DFT results

| formula | space group | lab value | theory | remark | result |
|---|---|---|---|---|---|
| post-aragonite BaCO₃ | - | BaCO3 (Pnma): density = 4.3 g/cm³ (288 K) | r²SCAN | - | mass per unit volume 4.93 g/cm³; formation energy with respect to competing phases 47 meV/atom; cohesive energy 6.04 eV atom⁻¹ |
| Mg4In2O6(O2) | P1 | - | r²SCAN | - | atomic volume 10.8 Å³/atom |
| triclinic Ti₂VTeSe₄ | P1̄ | - | r²SCAN+rVV10 | - | atomic volume 21.6 Å³/atom |
| C20H18O2N4 | P-1 | - | HSE06+D3 | - | magnetization M 0.00 μB per atom |
| Ir2OsO6 | Pbcn | - | r²SCAN | - | shear modulus of elasticity 98 GPa; Young's modulus of elasticity 260 GPa |
| HoMnPS | Pnma | - | r²SCAN+rVV10 | 4f levels left out | calculated energy band gap 0.60 eV |
| trigonal Th₂SbON | P3m1 | - | r²SCAN+rVV10 | - | magnetization M 0.00 μB per atom |
| monoclinic MnGa | P2₁ | - | r²SCAN | - | mass per unit volume 6.95 g/cm³; cohesive energy 3.17 eV atom⁻¹; density of states at the Fermi energy 0.544 per eV per atom |
| orthorhombic Fr₅BiH₂ | Ibam | - | r²SCAN+rVV10 | - | calculated energy band gap 0.70 eV |
| cubic KWO₃ | Pm3̄m | - | r²SCAN | - | K0 226 GPa |
| tetragonal La₂Fe₃Sn₅ | P4/mnc | - | r²SCAN | - | atomic volume 22.9 Å³/atom |
| orthorhombic La₂NbO₄ | Ama2 | - | r²SCAN | - | atomic volume 15.7 Å³/atom |
| cubic Li₈TeCl₆ | Fm3̄m | - | r²SCAN+rVV10 | - | magnetization M 0.00 μB per atom |
| AlPO4 | Pnma | AlPO4 (berlinite, P3121): bulk modulus = 36 GPa (single crystal, isothermal, pressure derivative assumed 4, static compression) | r²SCAN | - | K0 132 GPa |
| tetragonal Ti₇Mn₈Sn₅ | I4̄m2 | - | r²SCAN+DMFT at 600 K with a fixed double counting | - | relative DMFT spectral weight of the magnetic ions at the poorer gap edge (taken as 0 for no gap or a gap set by a wide band) 0.00 % |
| triclinic Li₂Sc₃Cr₃O₆(CO₃)₄ | P1̄ | - | r²SCAN | - | K0 76 GPa |
| BeO | Fdd2 | - | r²SCAN | - | formation energy with respect to competing phases 253 meV/atom |
| Mg2SnGeP4 | I-4 | - | HSE | - | calculated Eg (direct) 2.27 eV |
| orthorhombic GeV₂O₅ | Fddd | - | r²SCAN+U | - | mass per unit volume 4.42 g/cm³ |
| orthorhombic MnFeIn₂O₆ | Pnma | - | r²SCAN+U+rVV10 | - | largest atom-resolved magnetic moment 3.81 μB; net magnetization 0.00 T; E(lowest non-FM order) − E(FM) -169 meV per magnetic atom |
| orthorhombic NbCo₂ | Immm | NbCo2 (Fd-3m): formation enthalpy = -13.7 kcal/mol (298 K) | vdW-DF-cx | - | ΔHf -0.03 eV atom⁻¹ |
| triclinic RuPoBr₆ | P1̄ | - | HSE06+D3 | - | atomic volume 30.3 Å³/atom |
| Ni2Pd3 | P-3m1 | - | r²SCAN | - | ΔHf 0.05 eV atom⁻¹ |
| orthorhombic Pd₂InSb | Pmn2₁ | - | r²SCAN | - | magnetization M 0.00 μB per atom |